DFT results

Compound & Case & Theory & Remark & Orders of magnitude in uptake-rate ratio, TiN(100) over Al$_{2}$O$_{3}$, at 250 °C \\
\hline
bare TiN(100) versus amorphous Al2O3 with 7.2 OH per nm² & initial uptake of WCl5 after the inhibitor aniline (100 Pa; a layer with a one-molecule gap in each cell wherever it stays), precursor at 10 Pa & transition-state theory on rev-vdW-DF2//r²SCAN+rVV10 (no better than guessing on published processes) & this method missed its lab check on sticking probabilities; first steps on ideal surfaces, not a film's selectivity; one patch of a glass that a learned potential made; the slab has a lower form; this approach missed its lab check on selectivity; uptake on TiN(100) is rough & 0.0 \\